Computed values

1. ZnTe (zinc telluride), substitutional B impurity at the Zn site, in the q = +1 charge state: DFT-HSE06 isotropic on-site force constant of B 8.6 eV/Å²